Calculated properties

Calculations on the gas-phase protolysis Ta(CH3)3(OH)Cl + H2O → Ta(CH3)3(OH)2 + HCl with ωB97X-D3(BJ) yield an interatomic distance R(Ta-O) of the newly created bond in the first product of 1.90 Å, a first-product Mayer bond order for the newly created Ta–O bond of 1.15, a Hirshfeld partial charge on the Ta atom of the first product of 0.75 e, a r(H–Cl) for the bond formed in the second product of 1.28 Å and a Mayer bond index for the H-Cl bond formed in the second product of 0.99. Calculations on a Zn atom (bonded to 4 O; 3.60 Å from the defect) at interstitial H (charge -1; as H on metal; nearest metals Zn at 1.6 Å, Zn at 1.9 Å, Zn at 2.7 Å, Ga at 2.9 Å and Zn at 3.3 Å) in a-InGaZnO (In:Ga:Zn = 1:3:6) with LAK on r²SCAN geometries (remark: such values missed their lab check; a learned potential made the glass; usually not the lowest form at this charge; includes a lasting rearrangement of the glass) yield a ⁶⁷Zn quadrupole coupling constant (C_Q) of 28.0 MHz. With optB88-vdW//rev-vdW-DF2, we obtain for O2(ads) on Ru(0001) at a preadsorbed 1,5-COD coverage of 1.3 nm⁻² (1.59 nm² cell, cod: 1,5-cyclooctadiene) (remark: the same calculation in rev-vdW-DF2 missed its lab check on clean surfaces; an adsorbed state may be short-lived; it may split as it lands) an adsorbate binding energy (negative = attractive) of -2.21 eV. With r²SCAN, we obtain for In-site Ti next to O-site N in bixbyite In2O3 [No. 206] (charge 0, C1 symmetry, atom: the defect's N, with 1 Ti, 3 In and 2 O as neighbours) (remark: the structure may be metastable in r2SCAN) a largest eigenvalue of the on-site force-constant matrix (all other atoms held fixed) of 24.8 eV/Å², a second-largest eigenvalue of the single-atom Hessian (all other atoms frozen) of 10.5 eV/Å² and a lowest eigenvalue of the single-atom Hessian (all other atoms frozen) of 9.18 eV/Å². With r²SCAN+rVV10//rev-vdW-DF2, we obtain for AlH(CH3) adsorbed on Al/Sc-terminated Al3Sc(111) precovered with 5.2 I per nm² (1.16 nm² cell) (remark: the same calculation in rev-vdW-DF2 missed its lab check on clean surfaces) an E_form (ref. Al(s), CH4(g)) of 0.00 eV. With GGA-PBEsol, we obtain for an ordered alloy with B substituting for 1 of 8 Ga atoms in GaN [No. 186] (B4 parent lattice, cell formula Ga7BN8, cell symmetry P3m1, total charge 0) a lattice constant a_avg expressed for the parent unit cell of 3.111 Å and an average lattice constant ⟨c⟩ in terms of the host cell of 5.054 Å. Calculations on an ordered monolayer of the phosphonic acid C6H6F9O3P (R-PO(OH)2 → RPO3H* + H*, R = 1H,1H,2H,2H-perfluorohexyl, H* on a surface anion) on bare rutile SnO2(110) with r²SCAN+rVV10 on rev-vdW-DF2 geometries (remark: this kind of calculation missed its lab check; sensitive to the slab's thickness; at one density or more, a proton has passed between the heads, so the equation gives their average form; at one density or more, protons moved, so the layer isn't quite the equation's product) yield a surface density that minimises the energy per adsorbed molecule (1.86, 2.33 and 3.11 compared) of 1.86 molecules/nm². Calculations on the activated complex of the gas-phase reaction in which SiH2Cl2 silylates VOCl3 to yield VO(SiHCl2)Cl2 and HCl (on the S = 0 spin surface) with ωB97X-D3(BJ) yield a H-Cl distance (forming bond) of 1.41 Å and a BO_Mayer(H–Cl) of the forming bond of 0.60.